Relaxed structures from a DFT study of interstitial Ga at the Lomer edge dislocation in Si (Fd-3m)

They can include metastable forms and reference structures, such as a clean host or a free molecule. Learned potentials proposed many of the starting structures, and made any amorphous part.

The defect in the dipole's cell (GaSi560, net moment 0.5 μB), relaxed in r2SCAN:
561
Lattice="19.118 -19.3038 -1.9265 19.1181 19.3038 1.9234 0 0 15.3992" pbc="T T T"
Si 27.285 -6.081 -0.059
Si 29.228 -4.648 -0.118
Si 19.229 -17.236 0.007
Si 21.237 -15.856 0.003
Si 17.438 -15.803 0.006
Si 15.894 -11.681 0.006
Si 19.635 -11.728 0.002
Si 23.467 -11.729 -0.006
Si 12.125 -11.565 0.007
Si 25.439 -10.367 -0.014
Si 14.048 -10.297 0.005
Si 17.781 -10.317 0.002
Si 21.551 -10.336 -0.004
Si 8.269 -6.476 0.004
Si 12.104 -6.476 0.003
Si 15.809 -6.312 0.001
Si 19.504 -6.195 -0.006
Si 23.357 -6.178 -0.021
Si 31.264 -6.02 -0.003
Si 10.187 -5.238 0.003
Si 6.489 -5.024 0.004
Si 13.886 -5.022 0.001
Si 17.557 -4.81 -0.002
Si 21.361 -4.803 -0.009
Si 25.23 -4.75 -0.026
Si 33.343 -4.717 0.015
Si 9 -1.242 0.002
Si 11.378 -1.242 0.002
Si 5.423 -0.76 0.003
Si 14.955 -0.758 -0.003
Si 1.565 -0.701 0.006
Si 18.817 -0.702 -0.006
Si 22.679 -0.66 -0.013
Si 35.941 -0.656 0.008
Si 26.602 -0.558 -0.02
Si 32.041 -0.517 0.051
Si 28.689 -3.384 1.775
Si 18.906 -18.576 1.937
Si 17.608 -14.459 1.939
Si 21.408 -14.486 1.928
Si 19.55 -13.087 1.931
Si 23.402 -13.127 1.923
Si 15.833 -12.99 1.934
Si 10.189 -9.018 1.93
Si 14.043 -9.014 1.93
Si 17.775 -8.983 1.927
Si 21.542 -8.948 1.922
Si 25.433 -8.936 1.911
Si 29.301 -8.914 1.912
Si 8.261 -7.751 1.93
Si 12.121 -7.75 1.93
Si 15.886 -7.623 1.928
Si 19.615 -7.557 1.923
Si 23.454 -7.563 1.918
Si 27.348 -7.482 1.905
Si 10.188 -3.994 1.929
Si 6.592 -3.725 1.93
Si 13.783 -3.724 1.927
Si 17.336 -3.458 1.923
Si 21.11 -3.443 1.918
Si 24.921 -3.378 1.903
Si 8.507 -2.475 1.928
Si 11.871 -2.475 1.928
Si 5.009 -2.092 1.93
Si 15.367 -2.09 1.924
Si 19.134 -2.046 1.922
Si 22.917 -2.018 1.917
Si 26.745 -1.961 1.891
Si 35.679 -2.006 1.943
Si 7.948 1.904 1.925
Si 12.44 1.904 1.924
Si 3.959 2.032 1.928
Si 16.435 2.03 1.923
Si 20.292 2.059 1.921
Si 24.084 2.104 1.915
Si 34.592 2.152 1.937
Si 27.643 2.452 1.935
Si 31.017 2.47 1.941
Si 10.193 3.123 1.922
Si 6.056 3.354 1.924
Si 14.334 3.353 1.923
Si 18.281 3.442 1.923
Si 22.108 3.466 1.92
Si 25.716 3.699 1.929
Si 32.939 3.719 1.938
Si 29.324 3.98 1.933
Si 8.255 7.494 1.917
Si 12.127 7.497 1.919
Si 16.035 7.575 1.919
Si 19.874 7.566 1.925
Si 23.614 7.613 1.927
Si 27.379 7.737 1.928
Si 10.188 8.941 1.915
Si 14.059 8.941 1.914
Si 17.954 8.962 1.926
Si 21.726 8.979 1.928
Si 25.458 9.003 1.928
Si 29.312 9.005 1.929
Si 23.682 12.991 1.928
Si 16.112 13.148 1.932
Si 19.982 13.11 1.929
Si 18.124 14.507 1.936
Si 21.935 14.49 1.93
Si 33.645 -3.352 1.954
Si 32.015 -1.712 2.1
Si 29.886 -1.974 3.11
Si 23.469 -11.726 3.848
Si 25.442 -10.362 3.843
Si 21.553 -10.334 3.85
Si 27.279 -6.062 3.848
Si 31.255 -6.019 3.787
Si 21.36 -4.801 3.848
Si 25.225 -4.729 3.846
Si 29.221 -4.654 3.759
Si 18.817 -0.7 3.849
Si 22.681 -0.658 3.846
Si 26.598 -0.552 3.824
Si 16.764 0.677 3.849
Si 20.634 0.718 3.849
Si 24.5 0.774 3.833
Si 28.147 1.182 3.837
Si 10.194 4.585 3.847
Si 6.178 4.752 3.849
Si 14.211 4.751 3.847
Si 18.102 4.813 3.848
Si 21.918 4.818 3.848
Si 8.234 6.05 3.845
Si 12.152 6.05 3.845
Si 16.104 6.177 3.847
Si 19.971 6.199 3.85
Si 14.062 10.373 3.835
Si 12.135 11.814 3.828
Si 19.235 -17.232 3.864
Si 21.241 -15.854 3.856
Si 17.463 -15.777 3.893
Si 15.895 -11.68 3.859
Si 19.636 -11.726 3.857
Si 12.125 -11.564 3.858
Si 14.049 -10.297 3.857
Si 17.782 -10.316 3.855
Si 8.27 -6.477 3.856
Si 12.105 -6.477 3.855
Si 15.809 -6.313 3.854
Si 19.504 -6.194 3.851
Si 23.36 -6.17 3.851
Si 10.188 -5.238 3.855
Si 6.492 -5.024 3.856
Si 13.886 -5.023 3.853
Si 17.556 -4.811 3.85
Si 33.355 -4.731 3.863
Si 9.003 -1.243 3.853
Si 11.381 -1.243 3.854
Si 5.434 -0.759 3.855
Si 14.955 -0.757 3.85
Si 1.588 -0.697 3.861
Si 35.987 -0.641 3.87
Si 7.559 0.555 3.852
Si 12.829 0.554 3.85
Si 3.635 0.681 3.857
Si 34.296 0.923 3.932
Si 30.555 1.201 3.852
Si 25.613 5.005 3.851
Si 33.027 5.021 3.862
Si 29.317 5.228 3.854
Si 23.687 6.298 3.852
Si 27.395 6.461 3.853
Si 31.238 6.465 3.857
Si 21.725 10.316 3.852
Si 25.455 10.287 3.853
Si 17.956 10.353 3.851
Si 16.04 11.743 3.854
Si 19.883 11.742 3.854
Si 23.614 11.678 3.853
Si 22.153 15.844 3.855
Si 18.371 15.873 3.863
Si 20.362 17.262 3.859
Si 32.29 -0.354 3.967
Ga 29.354 -2.958 5.651
Si 27.01 -1.859 5.749
Si 18.874 -18.582 5.784
Si 21.409 -14.485 5.781
Si 17.618 -14.445 5.813
Si 19.558 -13.078 5.793
Si 23.403 -13.126 5.775
Si 15.832 -12.99 5.786
Si 10.189 -9.02 5.782
Si 14.041 -9.015 5.783
Si 17.774 -8.984 5.781
Si 21.542 -8.95 5.778
Si 25.432 -8.938 5.775
Si 29.305 -8.904 5.759
Si 8.261 -7.752 5.781
Si 12.12 -7.751 5.781
Si 15.885 -7.624 5.78
Si 19.615 -7.559 5.777
Si 23.454 -7.567 5.775
Si 27.346 -7.489 5.774
Si 10.191 -3.992 5.779
Si 6.589 -3.724 5.78
Si 13.794 -3.722 5.778
Si 17.365 -3.453 5.774
Si 21.184 -3.426 5.77
Si 25.128 -3.31 5.761
Si 33.525 -3.309 5.778
Si 8.506 -2.476 5.778
Si 11.877 -2.475 5.779
Si 5.002 -2.093 5.78
Si 15.385 -2.09 5.775
Si 19.174 -2.044 5.773
Si 23.025 -2.014 5.767
Si 35.623 -2.008 5.781
Si 31.714 -1.796 5.785
Si 7.95 1.905 5.777
Si 12.44 1.905 5.775
Si 3.962 2.033 5.782
Si 16.435 2.03 5.774
Si 20.292 2.061 5.773
Si 24.088 2.099 5.766
Si 27.64 2.44 5.759
Si 31.02 2.467 5.775
Si 10.194 3.124 5.774
Si 6.059 3.355 5.777
Si 14.334 3.353 5.774
Si 18.28 3.444 5.774
Si 22.111 3.463 5.773
Si 25.718 3.696 5.772
Si 32.941 3.722 5.79
Si 29.322 3.971 5.771
Si 8.257 7.497 5.77
Si 12.127 7.499 5.769
Si 16.032 7.58 5.772
Si 19.874 7.566 5.775
Si 23.613 7.613 5.776
Si 27.379 7.736 5.778
Si 10.189 8.943 5.767
Si 14.055 8.948 5.768
Si 17.954 8.962 5.776
Si 21.726 8.979 5.777
Si 25.458 9.003 5.778
Si 29.312 9.005 5.779
Si 23.684 12.989 5.78
Si 16.119 13.139 5.786
Si 19.986 13.108 5.782
Si 18.13 14.504 5.784
Si 21.939 14.489 5.78
Si 34.627 2.191 5.861
Si 29.345 -4.55 7.622
Si 19.215 -17.241 7.709
Si 21.227 -15.861 7.703
Si 17.416 -15.821 7.724
Si 15.891 -11.681 7.711
Si 19.639 -11.721 7.715
Si 23.468 -11.729 7.702
Si 12.119 -11.569 7.71
Si 25.441 -10.366 7.697
Si 14.044 -10.3 7.709
Si 17.78 -10.318 7.707
Si 21.555 -10.333 7.705
Si 8.271 -6.476 7.705
Si 12.108 -6.474 7.705
Si 15.817 -6.309 7.703
Si 19.521 -6.188 7.698
Si 23.396 -6.153 7.69
Si 27.368 -6.008 7.676
Si 31.279 -6.018 7.687
Si 10.19 -5.238 7.704
Si 6.491 -5.024 7.705
Si 13.891 -5.022 7.703
Si 17.569 -4.81 7.699
Si 21.386 -4.799 7.693
Si 25.288 -4.726 7.675
Si 33.349 -4.723 7.692
Si 9.002 -1.242 7.703
Si 11.381 -1.242 7.703
Si 5.423 -0.76 7.705
Si 14.961 -0.758 7.699
Si 1.562 -0.701 7.709
Si 18.829 -0.701 7.697
Si 22.704 -0.658 7.692
Si 35.935 -0.653 7.71
Si 26.626 -0.533 7.674
Si 32.046 -0.504 7.73
Si 7.553 0.553 7.702
Si 12.832 0.553 7.7
Si 3.621 0.677 7.705
Si 16.771 0.676 7.699
Si 20.645 0.716 7.696
Si 24.514 0.779 7.7
Si 34.154 0.811 7.744
Si 28.134 1.221 7.696
Si 30.524 1.233 7.702
Si 10.194 4.586 7.698
Si 6.179 4.753 7.701
Si 14.211 4.752 7.698
Si 18.102 4.814 7.698
Si 21.919 4.817 7.698
Si 25.613 5.004 7.696
Si 33.021 5.024 7.712
Si 29.314 5.219 7.698
Si 8.235 6.051 7.697
Si 12.153 6.052 7.696
Si 16.104 6.178 7.697
Si 19.971 6.199 7.7
Si 23.687 6.298 7.7
Si 27.396 6.459 7.701
Si 31.232 6.465 7.706
Si 21.727 10.314 7.704
Si 25.456 10.286 7.704
Si 14.048 10.393 7.687
Si 17.957 10.351 7.704
Si 16.043 11.739 7.706
Si 19.885 11.74 7.706
Si 23.615 11.676 7.705
Si 12.122 11.856 7.673
Si 22.139 15.846 7.705
Si 18.333 15.877 7.708
Si 20.341 17.26 7.707
Si 18.86 -18.586 9.633
Si 17.597 -14.469 9.641
Si 21.4 -14.493 9.627
Si 19.542 -13.096 9.632
Si 23.394 -13.136 9.62
Si 15.825 -12.997 9.635
Si 10.189 -9.018 9.631
Si 14.043 -9.013 9.63
Si 17.778 -8.98 9.628
Si 21.553 -8.94 9.623
Si 25.448 -8.923 9.614
Si 29.313 -8.904 9.61
Si 8.26 -7.751 9.631
Si 12.121 -7.749 9.63
Si 15.888 -7.622 9.628
Si 19.622 -7.556 9.623
Si 23.468 -7.556 9.614
Si 27.37 -7.463 9.598
Si 10.19 -3.991 9.628
Si 6.583 -3.722 9.63
Si 13.796 -3.72 9.627
Si 17.375 -3.453 9.622
Si 21.204 -3.428 9.617
Si 25.157 -3.335 9.604
Si 33.475 -3.333 9.625
Si 29.321 -3.111 9.57
Si 8.503 -2.475 9.628
Si 11.877 -2.475 9.628
Si 4.992 -2.094 9.629
Si 15.391 -2.091 9.624
Si 19.188 -2.046 9.621
Si 23.049 -2.014 9.613
Si 35.582 -2.011 9.63
Si 27.055 -1.89 9.591
Si 31.588 -1.88 9.632
Si 7.945 1.903 9.626
Si 12.441 1.904 9.624
Si 3.951 2.029 9.63
Si 16.438 2.029 9.623
Si 20.296 2.059 9.62
Si 24.09 2.103 9.621
Si 27.633 2.461 9.619
Si 31.009 2.47 9.628
Si 10.193 3.123 9.622
Si 6.052 3.352 9.625
Si 14.335 3.353 9.623
Si 18.282 3.443 9.623
Si 22.111 3.466 9.626
Si 25.711 3.708 9.625
Si 32.93 3.719 9.636
Si 29.318 3.982 9.63
Si 8.259 7.499 9.619
Si 12.128 7.501 9.619
Si 16.03 7.583 9.62
Si 19.874 7.565 9.626
Si 23.615 7.61 9.627
Si 27.38 7.731 9.629
Si 10.193 8.948 9.613
Si 14.053 8.954 9.615
Si 17.954 8.962 9.627
Si 21.728 8.977 9.628
Si 25.459 8.999 9.629
Si 29.31 9.004 9.631
Si 23.684 12.99 9.629
Si 16.118 13.149 9.627
Si 19.984 13.11 9.63
Si 18.125 14.504 9.63
Si 21.936 14.489 9.629
Si 34.556 2.124 9.664
Si 19.634 -11.728 11.55
Si 23.464 -11.734 11.539
Si 25.437 -10.374 11.527
Si 21.551 -10.338 11.541
Si 19.52 -6.188 11.546
Si 23.388 -6.159 11.538
Si 27.345 -6.025 11.527
Si 31.274 -6.019 11.531
Si 17.568 -4.81 11.548
Si 21.385 -4.799 11.542
Si 25.279 -4.732 11.53
Si 29.31 -4.551 11.507
Si 14.963 -0.759 11.548
Si 18.832 -0.703 11.544
Si 22.708 -0.663 11.538
Si 26.658 -0.551 11.525
Si 12.832 0.553 11.549
Si 16.772 0.676 11.547
Si 20.648 0.715 11.544
Si 24.524 0.766 11.54
Si 10.194 4.585 11.546
Si 6.176 4.75 11.548
Si 14.211 4.752 11.546
Si 18.1 4.815 11.546
Si 21.916 4.82 11.549
Si 8.234 6.049 11.543
Si 12.153 6.051 11.543
Si 16.102 6.179 11.545
Si 14.06 10.38 11.547
Si 12.141 11.834 11.532
Si 19.215 -17.242 11.556
Si 21.226 -15.861 11.552
Si 17.412 -15.826 11.561
Si 15.892 -11.682 11.556
Si 12.123 -11.565 11.557
Si 14.047 -10.297 11.555
Si 17.78 -10.319 11.551
Si 8.269 -6.475 11.555
Si 12.107 -6.474 11.554
Si 15.816 -6.309 11.551
Si 10.189 -5.237 11.553
Si 6.489 -5.024 11.554
Si 13.89 -5.021 11.552
Si 33.341 -4.728 11.551
Si 8.999 -1.242 11.552
Si 11.379 -1.241 11.552
Si 5.417 -0.761 11.553
Si 1.551 -0.704 11.557
Si 35.917 -0.661 11.558
Si 31.975 -0.548 11.58
Si 7.549 0.552 11.551
Si 3.612 0.675 11.554
Si 34.113 0.776 11.576
Si 28.127 1.231 11.551
Si 30.512 1.236 11.557
Si 25.613 5.003 11.555
Si 33.016 5.015 11.563
Si 29.312 5.217 11.562
Si 19.969 6.2 11.551
Si 23.687 6.297 11.554
Si 27.395 6.458 11.557
Si 31.231 6.46 11.56
Si 21.726 10.315 11.553
Si 25.456 10.286 11.553
Si 17.955 10.354 11.552
Si 16.041 11.745 11.551
Si 19.884 11.741 11.554
Si 23.615 11.677 11.553
Si 22.125 15.846 11.554
Si 18.303 15.874 11.556
Si 20.319 17.257 11.555
Si 25.423 -8.951 13.446
Si 27.335 -7.508 13.43
Si 29.301 -3.107 13.441
Si 18.875 -18.582 13.483
Si 17.605 -14.463 13.477
Si 21.405 -14.489 13.474
Si 19.548 -13.089 13.474
Si 23.399 -13.13 13.469
Si 15.83 -12.994 13.481
Si 10.189 -9.018 13.48
Si 14.042 -9.013 13.479
Si 17.773 -8.984 13.474
Si 21.538 -8.954 13.465
Si 29.303 -8.912 13.461
Si 8.26 -7.751 13.479
Si 12.12 -7.75 13.478
Si 15.885 -7.623 13.476
Si 19.614 -7.56 13.469
Si 23.45 -7.573 13.455
Si 10.188 -3.991 13.478
Si 6.582 -3.722 13.479
Si 13.794 -3.721 13.476
Si 17.369 -3.454 13.471
Si 21.193 -3.43 13.466
Si 25.137 -3.34 13.457
Si 33.474 -3.334 13.483
Si 8.502 -2.475 13.477
Si 11.875 -2.475 13.477
Si 4.991 -2.094 13.479
Si 15.387 -2.091 13.473
Si 19.181 -2.045 13.47
Si 23.036 -2.014 13.464
Si 35.583 -2.01 13.485
Si 27.036 -1.897 13.455
Si 31.583 -1.887 13.525
Si 7.945 1.903 13.474
Si 12.439 1.904 13.472
Si 3.951 2.029 13.477
Si 16.435 2.029 13.471
Si 20.291 2.059 13.466
Si 24.087 2.098 13.463
Si 34.552 2.115 13.492
Si 27.63 2.44 13.493
Si 31.006 2.454 13.494
Si 10.192 3.123 13.471
Si 6.052 3.352 13.473
Si 14.334 3.353 13.471
Si 18.28 3.443 13.47
Si 22.108 3.463 13.47
Si 25.712 3.699 13.482
Si 32.926 3.711 13.489
Si 29.314 3.967 13.49
Si 8.258 7.496 13.466
Si 12.128 7.498 13.468
Si 16.034 7.578 13.473
Si 19.873 7.567 13.475
Si 23.614 7.613 13.477
Si 27.379 7.736 13.479
Si 10.193 8.945 13.462
Si 14.058 8.946 13.47
Si 17.953 8.964 13.476
Si 21.726 8.978 13.478
Si 25.458 9.002 13.478
Si 29.311 9.005 13.48
Si 23.681 12.991 13.478
Si 16.113 13.146 13.478
Si 19.98 13.11 13.479
Si 18.118 14.503 13.481
Si 21.932 14.489 13.479
Si 7.552 0.554 15.4
Si 12.828 0.554 15.398
Si 3.621 0.678 15.403
Si 16.764 0.677 15.396
Si 20.632 0.719 15.392
Si 24.496 0.771 15.387
Si 34.15 0.798 15.422
Si 28.125 1.195 15.422
Si 30.518 1.22 15.427
Si 10.194 4.584 15.395
Si 6.177 4.751 15.397
Si 14.211 4.751 15.396
Si 18.104 4.811 15.396
Si 21.917 4.819 15.395
Si 25.613 5.005 15.404
Si 33.022 5.018 15.409
Si 29.316 5.224 15.406
Si 8.233 6.048 15.392
Si 12.152 6.05 15.393
Si 16.107 6.173 15.395
Si 19.97 6.199 15.398
Si 23.687 6.298 15.402
Si 27.396 6.46 15.404
Si 31.236 6.464 15.406
Si 21.724 10.316 15.402
Si 25.454 10.287 15.402
Si 14.053 10.385 15.394
Si 17.953 10.354 15.402
Si 16.038 11.746 15.404
Si 19.882 11.742 15.403
Si 23.613 11.677 15.402
Si 12.125 11.843 15.389
Si 22.124 15.846 15.404
Si 18.303 15.874 15.408
Si 20.319 17.258 15.406
